Computed values

Compound; Space group; System; Functional; Remark; Result
TlCs4Br5; I4; +1% equibiaxial strain in (001), other strain components zero; r2SCAN; -; calculated smallest direct gap 4.375 eV
CoFeB2; Imm2; -; HISS; doubtful: a missing or small moment may come from starting with too little spin, or none; volume 8 Å³ per atom
Al4GeAs2Se; I-42m; -; HSE06; -; formation energy -0.5 eV per atom
MoTaSi2P2; P4mm; -; HSE06; -; calculated band gap 0.0 eV
Fr2KScBr2Cl4; I4/mmm; -; PET-MAD-S 1.6 (machine-learned potential); without LO-TO splitting; highest zone-center phonon 291 cm⁻¹
CuYMgAsP; Cm; -; r2SCAN; doubtful: the gap is so narrow that the bands may be inverted; electron effective mass 0.43 electron masses
Ba2MgS2I2; I4/mmm; -; PET-OMat-S+D3(BJ) (machine-learned potential); -; "lowest optical phonon at the zone centre (negative if imaginary) 53.76 cm⁻¹; mean lattice thermal conductivity at 300 K 1.641 W/(m K); lattice thermal conductivity across the c axis at 300 K 2.113 W/(m K); lattice thermal conductivity along the c axis at 300 K 0.698 W/(m K); mean lattice thermal conductivity at 300 K with a single isotope of each element 1.663 W/(m K)"
RhCaO6Cl; P312; -; HSE06; -; calculated band gap 2.5 eV